Simulation summary

r2SCAN+rVV10 predicts that Ba3GaSb (C2/m) has a spin polarization at the Fermi level of -68 %.